Computed values

rhombohedral ordered In0.5Ga0.5As0.5P0.5 [R3m], at 600 K
functional: r2SCAN+rVV10
a-axis phonon thermal conductivity κph: 9.5 W/m-K
phonon thermal conductivity along b: 9.5 W/m-K
lattice thermal conductivity along the c axis: 8.6 W/m-K

orthorhombic Na2LiAlP2 [Cmce], at 300 K
functional: r²SCAN
a-axis phonon thermal conductivity κph: 4.3 W/m-K
phonon thermal conductivity along b: 2.4 W/m-K
lattice thermal conductivity along the c axis: 4.1 W/m-K

NaNbS2 [P63/mmc], at 600 K
functional: r²SCAN
phonon thermal conductivity (κph): 6.4 W/m-K
isotopically pure κph: 6.4 W/m-K
polycrystalline lattice thermal conductivity (100 nm grain size): 4.9 W/m-K
lattice thermal diffusivity αL: 2.9 mm²/s
volumetric specific heat at constant volume: 2.24 MJ/(m³ K)
anharmonic linewidth/frequency (heat-capacity-weighted, %): 1.9

LaY3S6 [P21/m], at 600 K
functional: r²SCAN
a-axis phonon thermal conductivity κph: 1.4 W/m-K
phonon thermal conductivity along b: 2.3 W/m-K
lattice thermal conductivity along the c axis: 1.7 W/m-K

cubic PdIn6Ga2O8 [Fm-3m], at 300 K
functional: r²SCAN
phonon thermal conductivity (κph): 12 W/m-K
isotopically pure κph: 12 W/m-K
polycrystalline lattice thermal conductivity (100 nm grain size): 5.4 W/m-K
lattice thermal diffusivity αL: 5.1 mm²/s
volumetric specific heat at constant volume: 2.35 MJ/(m³ K)
anharmonic linewidth/frequency (heat-capacity-weighted, %): 2.1

ZnAlBS4 [I-4], at 300 K
functional: r²SCAN
phonon thermal conductivity (κph): 14 W/m-K
isotopically pure κph: 15 W/m-K
polycrystalline lattice thermal conductivity (100 nm grain size): 5.4 W/m-K
lattice thermal diffusivity αL: 8.0 mm²/s
volumetric specific heat at constant volume: 1.78 MJ/(m³ K)
anharmonic linewidth/frequency (heat-capacity-weighted, %): 1.0

CaAl2Te4 [P4/nbm], at 300 K
functional: r2SCAN+rVV10
phonon thermal conductivity (κph): 1.8 W/m-K
isotopically pure κph: 1.9 W/m-K
polycrystalline lattice thermal conductivity (100 nm grain size): 1.4 W/m-K
lattice thermal diffusivity αL: 1.5 mm²/s
volumetric specific heat at constant volume: 1.25 MJ/(m³ K)
anharmonic linewidth/frequency (heat-capacity-weighted, %): 2.3

orthorhombic Ca5Al2P6 [Pbam], at 600 K
functional: r²SCAN
a-axis phonon thermal conductivity κph: 2.1 W/m-K
phonon thermal conductivity along b: 1.8 W/m-K
lattice thermal conductivity along the c axis: 3.0 W/m-K

BiTeO4 [C2], at 600 K
functional: r²SCAN
a-axis phonon thermal conductivity κph: 1.2 W/m-K
phonon thermal conductivity along b: 0.73 W/m-K
lattice thermal conductivity along the c axis: 0.92 W/m-K

rhombohedral Sr2Ti7O16 [R-3], at 300 K
functional: r²SCAN
a-axis phonon thermal conductivity κph: 2.1 W/m-K
phonon thermal conductivity along b: 2.1 W/m-K
lattice thermal conductivity along the c axis: 2.9 W/m-K

kagome Fe3Sn2, at 600 K
functional: r²SCAN
remark: metallic, and in good metals electrons carry most of the heat; by PBEsol, their part is 14 W/(m K) at 300 K; the lattice part leaves out scattering by electrons, so may be too high
a-axis phonon thermal conductivity κph: 1.1 W/m-K
phonon thermal conductivity along b: 1.1 W/m-K
lattice thermal conductivity along the c axis: 0.70 W/m-K

monoclinic neodymium disulfide [P21/c], at 300 K
functional: r²SCAN
a-axis phonon thermal conductivity κph: 2.9 W/m-K
phonon thermal conductivity along b: 3.2 W/m-K
lattice thermal conductivity along the c axis: 3.1 W/m-K